DFT results

HfW2O6 (P42/mnm), ISPIN = 1; r2SCAN; volume: 11.6 Å³/atom
BiCuO2 (P21/m); PBE; volume: 17.1 Å³/atom